1. trigonal Mg3Zn5S5Te3 [P3m1, No. 156], Sb substituting for S (SbS) (site 5 of 5), 1 in 15: DFT-r2SCAN ΔE_sub 2.52 eV
2. trigonal MgZn5S3Te3 [P3m1, No. 156], P substituting for S (PS) (next to 4 Zn), 1 in 9: DFT (LDA) (remark: doubtful: it includes the strain energy of another functional's geometry) ΔE_sub 1.89 eV
3. orthorhombic LaPtAuAl5 [Imm2, No. 44], Lu substituting for La (LuLa), 1 in 4: DFT-PBEsol ΔE_sub 0.88 eV
4. hexagonal La3CuSiSe7 [P6_3, No. 173], As substituting for Se (AsSe) (site 2 of 3), 1 in 14: SevenNet-0 (machine-learned potential) ΔE_sub 1.71 eV